Calculated properties

Measurements on OsSbS (P21/c) find a band gap of 1.2 eV (thermal gap, from data above 700 K, resistivity vs temperature) and a density of 10.35 g/cm³ (arsenopyrite type, 298 K, X-ray density). When OsSbS (P21/c) is calculated with HSE, the computed least direct gap is 2.10 eV, the density is 10.40 g/cm³ and the energy above competing phases is -35 meV/atom.

When kyawthuite (bismuth antimonate) is calculated with HSE, the computed least direct gap is 4.39 eV, the density is 8.25 g/cm³ and the energy above competing phases is -67 meV/atom.

When TmBiPo$_3$ (R$\bar{3}$m, #166) (NM calculation) is calculated with r²SCAN+rVV10 (remark: 4f levels left out), the computed least direct gap is 0.57 eV.

We ran HSE on Ca$_2$Cu$_2$HfS$_5$ (C2/m, #12) and found that its computed least direct gap is 1.79 eV, its density is 4.19 g/cm³ and its energy above competing phases is 86 meV/atom.

We ran HSE on AgZn$_2$O(BO$_3$) (P2$_1$/c, #14) and found that its computed least direct gap is 2.69 eV.

When CaAl$_2$Sb$_2$O$_7$ (R$\bar{3}$c, #167) is calculated with HSE, the computed least direct gap is 4.72 eV, the computed band gap with spin-orbit coupling is 4.38 eV, the density is 4.12 g/cm³ and the energy above competing phases is 26 meV/atom.

We ran HSE on LaHfSbO$_6$ (P312, #149) and found that its computed least direct gap is 5.30 eV, its computed band gap with spin-orbit coupling is 5.25 eV, its density is 6.86 g/cm³ and its energy above competing phases is 31 meV/atom.

When CaGeN$_2$ (I$\bar{4}$2d, #122) is calculated with r²SCANh, the computed least direct gap is 4.09 eV, the computed band gap with spin-orbit coupling is 4.09 eV, the density is 4.47 g/cm³ and the energy above competing phases is 9 meV/atom.

We ran r²SCAN on Ba$_3$Sr$_4$O$_7$ (Immm, #71) and found that its computed least direct gap is 2.88 eV.

When Y$_6$UO$_{12}$ (R$\bar{3}$, #148) is calculated with HSE, the computed least direct gap is 3.80 eV and the computed band gap with spin-orbit coupling is 3.64 eV.

We ran HSE on K2CdO2 (Pbcn) and found that its computed least direct gap is 2.84 eV and its computed band gap with spin-orbit coupling is 2.78 eV.

In the lab, LiMgBi (F-43m) shows a band gap of 0.4 eV (antifluorite type). We ran HSE on half-Heusler LiMgBi (F-43m) and found that its computed least direct gap is 1.12 eV.

When MgZn2Se3 (Cc) is calculated with r²SCAN, the computed least direct gap is 2.30 eV.

When half-Heusler HoNiBi is calculated with r²SCANh (remark: 4f levels left out), the computed least direct gap is 1.32 eV and the computed band gap with spin-orbit coupling is 0.50 eV.

We ran HSE on CdGa2SnO6 (R3) and found that its computed least direct gap is 3.24 eV.

When Sn3GeTe4 (R3m) is calculated with r²SCANh, the computed least direct gap is 0.61 eV, the density is 6.08 g/cm³ and the energy above competing phases is 21 meV/atom.